* bare NiSi(010), in the setting Pnma, whose b is the shortest axis, surface Si atom (bonded to 4 Ni and Si, and to O of the adsorbate; level with the adsorbate-free surface's top heavy atom) beside intact adsorbed MoOCl4, coverage 0.89 per nm²: PBEsol ΔSCF on r2SCAN+rVV10 geometries (remark: its lab check passed, but had no case like this; the thin slab distorts; the surface is metastable, as it has a lower form; at best metastable, as a reacted form is lower) Si 2p3/2 core-electron binding energy (CEBE) from EF on a scale anchored to one measured line 99.94 eV, binding energy offset of the silicon 2p3/2 photoemission peak from the substrate's own peak 0.18 eV
* Ir(111) with a quarter monolayer of O adsorbed at fcc hollows in a (2×2) pattern, Si atom (bonded to 3 Cl and Si; one of 2 alike) of intact adsorbed Si2Cl6, at a coverage of 0.98/nm²: RPBE ΔSCF on r2SCAN+rVV10 geometries (remark: its lab check passed, but had no case like this; at best metastable, as a reacted form is lower) Si 2p3/2 core-electron binding energy (CEBE) from EF on a scale anchored to one measured line 102.43 eV
* dehydrated amorphous SiO₂ surface exposing strained silicon atoms and bearing 1.4 free OH groups per square nanometer, surface Si atom (bonded to 3 O, and to O of the adsorbate; 3.0 Å below the adsorbate-free surface's top heavy atom) beside reacted butanal (inserted into a surface Si-O bond), at a coverage of 0.69/nm²: PBEsol ΔSCF on r2SCAN+rVV10 geometries (remark: its lab check passed, but had no case like this; one small patch, and a learned potential made the glass; the surface is metastable, as it has a lower form; other products may be lower) Si 2p3/2 binding energy (referenced to the vacuum level of the adsorbate-free surface, calibrated to one measured line) 108.52 eV, binding energy offset of the silicon 2p3/2 photoemission peak from the substrate's own peak -0.05 eV
* bare Si(100), with buckled dimers (p(2×2)), surface Si atom (bonded to 3 Si, and to Si of the adsorbate; 0.2 Å below the adsorbate-free surface's top heavy atom) beside reacted SiMe3(NHSiMe3) (split into C3H9Si (on Si) and C3H10NSi (on Si)), coverage 0.85 per nm²: r2SCAN ΔSCF on r2SCAN+rVV10 geometries (remark: its lab check passed, but had no case like this; other products may be lower) Si 2p3/2 binding energy (referenced to the vacuum level of the adsorbate-free surface, calibrated to one measured line) 104.12 eV, binding energy offset of the silicon 2p3/2 photoemission peak from the substrate's own peak -0.12 eV, initial-state contribution to the substrate-referenced silicon 2p3/2 binding-energy shift -0.20 eV, Si 2p3/2 final-state shift vs. the substrate line 0.08 eV
* gaseous (hexafluoroacetylacetonato)(vinyltrimethylsilane)copper (Cu(hfac)(vtms)), Si atom (bonded to 4 C), one molecule in free space: r2SCAN ΔSCF on r2SCAN+rVV10 geometries (remark: its lab check passed, but lacked some of these elements) binding energy Eb of the silicon 2p3/2 level with respect to the vacuum level on a scale anchored to one measured peak 105.97 eV, Si 2p3/2 XPS peak shift in binding energy, referenced to Si with 4 bonded H neighbours in SiH₄ vapour -1.13 eV, initial-state part of BE(Si 2p3/2) − BE(2p3/2 of Si bonded to 4 H in SiH₄ gas) -0.29 eV, final-state term of ΔBE(Si 2p3/2) vs. gas-phase SiH₄ (reference Si bonded to 4 H) -0.84 eV
* β-Si₃N₄(0001) slab terminated by 6.0 NH₂ and 6.0 NH per square nanometer of surface, Si atom (in Cl2H2NSi; bonded to N and 2 Cl, and to N of the surface) of the adsorbed product of the step N-SiCl3* + NH3 → N-SiCl2(NH2)* + HCl (earlier: SiCl4 binds at N-H and loses Cl as HCl), at a coverage of 0.67/nm²: PBEsol ΔSCF on r2SCAN+rVV10 geometries (remark: its lab check passed, but had no case like this; the product may have lower forms) Si 2p3/2 binding energy (referenced to the vacuum level of the adsorbate-free surface, calibrated to one measured line) 106.25 eV, binding energy offset of the silicon 2p3/2 photoemission peak from the substrate's own peak 1.70 eV
* bare Ru(0001) surface, Si atom (in C2H6NSi; bonded to N, and to 3 Ru of the surface) of reacted SiH3(NMe2) (split into C2H6NSi (on Ru) and 3 × H (on Ru)), at a coverage of 0.99/nm²: r2SCAN ΔSCF on r2SCAN+rVV10 geometries (remark: its lab check passed, but had no case like this; other products may be lower) Si 2p3/2 core-electron binding energy (CEBE) from EF on a scale anchored to one measured line 99.54 eV
* bare amorphous InGaZnO4, Si atom (in Cl3Si; bonded to 3 Cl, and to O of the surface) of reacted SiCl4 (split into Cl3Si (on O and Zn) and Cl (on Ga)), coverage 0.86 per nm²: r2SCAN ΔSCF on r2SCAN+rVV10 geometries (remark: its lab check passed, but had no case like this; one small patch, and a learned potential made the glass; other products may be lower) Si 2p3/2 binding energy (referenced to the vacuum level of the adsorbate-free surface, calibrated to one measured line) 109.18 eV
* bare W(110), Si atom (in C3H9Si; bonded to 3 C, and to 3 W of the surface) of reacted SiHMe3 (split into C3H9Si (on W) and H (on W)), coverage 0.88 per nm²: r2SCAN ΔSCF on r2SCAN+rVV10 geometries (remark: its lab check passed, but had no case like this; other products may be lower) Si 2p3/2 core-electron binding energy (CEBE) from EF on a scale anchored to one measured line 99.85 eV
* bare Mo(110) surface, Si atom (bonded to N and 3 C; one of 2 alike) of intact adsorbed SiMe3(NHSiMe3), at a coverage of 0.89/nm²: RPBE ΔSCF on r2SCAN+rVV10 geometries (remark: its lab check passed, but had no case like this; the hole is probably overscreened in this small cell) Si 2p3/2 core-electron binding energy (CEBE) from EF on a scale anchored to one measured line 101.21 eV
* clean C54 TiSi₂(001) surface, surface Si atom (bonded to 3 Si and 4 Ti, and to C of the adsorbate; 0.1 Å above the adsorbate-free surface's top heavy atom; one of 2 alike) beside intact adsorbed thiophene, at a coverage of 0.64/nm²: PBEsol ΔSCF on r2SCAN+rVV10 geometries (remark: its lab check passed, but had no case like this; the thin slab distorts; the surface is metastable, as it has a lower form) Si 2p3/2 core-electron binding energy (CEBE) from EF on a scale anchored to one measured line 99.44 eV, binding energy offset of the silicon 2p3/2 photoemission peak from the substrate's own peak 0.29 eV
* H-terminated Si₀.₅Ge₀.₅(100)-(2×1) (one H per dimer atom), surface Si atom (bonded to Si and 2 Ge, and to O of the adsorbate; level with the adsorbate-free surface's top heavy atom) beside reacted tBuCOOH (turned into C5H11O2 (with H from the slab, on Si)), at a coverage of 0.82/nm²: r2SCAN ΔSCF on r2SCAN+rVV10 geometries (remark: one random arrangement of the alloy; other products may be lower) Si 2p3/2 binding energy (referenced to the vacuum level of the adsorbate-free surface, calibrated to one measured line) 104.80 eV, binding energy offset of the silicon 2p3/2 photoemission peak from the substrate's own peak 0.85 eV, initial-state contribution to the substrate-referenced silicon 2p3/2 binding-energy shift 0.52 eV, Si 2p3/2 final-state shift vs. the substrate line 0.33 eV
* clean CoSi₂(111) with the surface stacking sequence Si/Co/Si, surface Si atom (bonded to 3 Co and 3 Si, and to Se of the adsorbate; level with the adsorbate-free surface's top heavy atom) beside reacted H2Se (split into HSe (on Co and Si) and H (on Co)), at a coverage of 0.91/nm²: r2SCAN ΔSCF on r2SCAN+rVV10 geometries (remark: its lab check passed, but had no case like this; other products may be lower) Si 2p3/2 core-electron binding energy (CEBE) from EF on a scale anchored to one measured line 99.34 eV, binding energy offset of the silicon 2p3/2 photoemission peak from the substrate's own peak -0.05 eV, initial-state contribution to the substrate-referenced silicon 2p3/2 binding-energy shift 0.03 eV, Si 2p3/2 final-state shift vs. the substrate line -0.08 eV
* bare Cu(111), Si atom (in SiH3; bonded to 3 H, and to 3 Cu of the surface; one of 2 alike) of reacted Si2H6 (split into 2 × SiH3 (on Cu)), coverage 1.14 per nm²: RPBE ΔSCF on r2SCAN+rVV10 geometries (remark: its lab check passed, but had no case like this; other products may be lower) Si 2p3/2 core-electron binding energy (CEBE) from EF on a scale anchored to one measured line 99.65 eV
* gaseous methylsilane (SiH3Me), Si atom (bonded to 3 H and C), one molecule in free space: PBEsol ΔSCF on r2SCAN+rVV10 geometries binding energy Eb of the silicon 2p3/2 level with respect to the vacuum level on a scale anchored to one measured peak 106.66 eV, Si 2p3/2 XPS peak shift in binding energy, referenced to Si with 4 bonded H neighbours in SiH₄ vapour -0.44 eV
* hydroxylated m-ZrO₂(-111) at a bridging OH coverage of 4.5 nm⁻², Si atom (bonded to N and 3 C; one of 2 alike) of intact adsorbed SiMe3(NHSiMe3), at a coverage of 0.75/nm²: r2SCAN ΔSCF on r2SCAN+rVV10 geometries (remark: its lab check passed, but had no case like this; a bond of the surface opens) Si 2p3/2 binding energy (referenced to the vacuum level of the adsorbate-free surface, calibrated to one measured line) 105.60 eV